KBa₂Ag₆ (P6/mmm)
functional: DFT (r2SCAN)
volume: 29.6 Å³ per atom

InTaS₃I (P1̄)
functional: r2SCAN+rVV10
density: 4.11 g/cm³
energy above competing phases: 150 meV/atom
cohesive energy: 4.42 eV/atom

Y3Zn11 (Immm)
functional: DFT (r2SCAN)
density: 6.71 g/cm³
energy above competing phases: -1 meV/atom
cohesive energy: 2.42 eV/atom
states at Fermi level: 0.41 per eV per atom

magnesite (MgCO3) (R-3c)
functional: DFT (r2SCAN)
net magnetic moment: 0.00 μB per atom